Simulation summary

amorphous InGaZnO4 of low density (5.53 g/cm³), O atom (neighbours Ga at 1.86 Å (which has 4 O), Zn at 1.94 Å (4 O), Zn at 2.06 Å (4 O), Zn at 2.09 Å (5 O); 2.32 Å from the defect) at an O vacancy (charge +2; the missing O was bonded to 1 In and 3 Zn; nearest metals Zn at 2.1 Å, In at 2.2 Å, Zn at 2.7 Å, Zn at 2.8 Å and Ga at 3.3 Å) by r2SCAN with a full core hole (remark: such values missed their lab check; a learned potential made the glass) -> shift of the onset of the O K-edge absorption (relative to the same atom without the defect) 0.35 eV, shift of the centroid of the O K-edge absorption (relative to the same atom without the defect) -0.09 eV